Computed values

We ran r2SCAN+rVV10 on Sn(NO3)2 [P-3m1] and found that its density is 3.44 g/cm³, its energy above competing phases is 314 meV/atom and its cohesive energy is 3.84 eV/atom. We ran r2SCAN meta-GGA on orthorhombic Ba₂MgTe₃ (barium magnesium telluride) [Pnma, no. 62] and found that its density is 4.97 g/cm³ and its cohesive energy is 3.86 eV/atom. When ScCrTaO7 [P-3m1] is calculated with r2SCAN+rVV10, the density is 4.51 g/cm³, the energy above competing phases is 155 meV/atom and the cohesive energy is 6.27 eV/atom. We ran r2SCAN+U on NiFe2O4 [P4122] and found that its density is 5.34 g/cm³ and its energy above competing phases is -32 meV/atom. In the lab, NiFe2O4 (spinel, Fd-3m) shows a density of 5.38 g/cm³ (298 K). When monoclinic BaCo₂NbN₃ (barium cobalt niobium nitride) [Cm, no. 8] is calculated with r2SCAN meta-GGA, the density is 6.63 g/cm³, the energy above competing phases is 99 meV/atom, the cohesive energy is 5.27 eV/atom and the states at Fermi level is 0.13 per eV per atom. When trigonal SrTi₃O₄ (strontium titanium oxide) [P3̄m1, no. 164] is calculated with r2SCAN+U, the density is 4.16 g/cm³, the energy above competing phases is 296 meV/atom and the states at Fermi level is 0.23 per eV per atom. When trigonal Pd₆B (palladium boride) [P3̄m1, no. 164] (no spin) is calculated with r2SCAN meta-GGA, the density is 10.87 g/cm³, the cohesive energy is 4.52 eV/atom and the states at Fermi level is 0.601 per eV per atom. When trigonal Bi₄As₂S₃ [P3̄m1, no. 164] is calculated with HSE06+D3, the density is 7.86 g/cm³. We ran r2SCAN+U on monoclinic tricopper diborate (Cu₃(BO₃)₂) [C2/m, no. 12] and found that its density is 3.98 g/cm³ and its energy above competing phases is 98 meV/atom. When trigonal BaRu₂O₅ (barium ruthenium oxide) [P3̄m1, no. 164] is calculated with r2SCAN meta-GGA, the density is 6.88 g/cm³, the energy above competing phases is 37 meV/atom, the cohesive energy is 5.29 eV/atom and the states at Fermi level is 0.27 per eV per atom. We ran r2SCAN meta-GGA on orthorhombic CuGa₂VN₄ (copper gallium vanadium nitride) [P222₁, no. 17] and found that its density is 5.78 g/cm³, its energy above competing phases is 79 meV/atom, its cohesive energy is 4.76 eV/atom and its states at Fermi level is 0.02 per eV per atom. We ran r2SCAN meta-GGA on orthorhombic Zr₃V₅Bi intermetallic [Ama2, no. 40] and found that its density is 7.39 g/cm³, its energy above competing phases is 93 meV/atom, its cohesive energy is 4.80 eV/atom and its states at Fermi level is 0.91 per eV per atom. When tetragonal Cr₄Pd intermetallic [I4/m, no. 87] is calculated with r2SCAN+rVV10, the density is 7.57 g/cm³, the energy above competing phases is 111 meV/atom, the cohesive energy is 3.83 eV/atom and the states at Fermi level is 0.50 per eV per atom. When Ti2AsF [P4bm] is calculated with r2SCAN+rVV10, the density is 4.94 g/cm³, the energy above competing phases is 159 meV/atom, the cohesive energy is 5.19 eV/atom and the states at Fermi level is 0.46 per eV per atom. We ran r2SCAN+rVV10 on triclinic CoAu₂Te₅ (cobalt gold telluride) [P1̄, no. 2] and found that its density is 8.85 g/cm³, its energy above competing phases is 48 meV/atom, its cohesive energy is 3.21 eV/atom and its states at Fermi level is 0.34 per eV per atom. We ran r2SCAN meta-GGA on Sc3Ni4Pd8In [I4/mmm] and found that its density is 9.41 g/cm³, its energy above competing phases is 71 meV/atom, its cohesive energy is 4.70 eV/atom and its states at Fermi level is 0.68 per eV per atom.